First-principles data

HfFeP (Pnma), (100) surface, ending in Fe over P / r2SCAN meta-GGA / WF: 4.1 eV